First-principles data

DFT (r2SCAN) predicts that an O atom (bonded to 1 In, 2 Ga and 1 Zn; 3.65 Å from the defect) at interstitial H (charge +1; as a hydroxyl; nearest metals In at 2.4 Å, In at 2.6 Å, Ga at 2.9 Å, In at 3.0 Å and Ga at 3.1 Å) in amorphous InGaZnO4 (remark: such values missed their lab check; a learned potential made the glass) has a ¹⁷O quadrupole coupling C_Q (eQV_zz/h) of 2.87 MHz and a quadrupolar asymmetry of 0.83.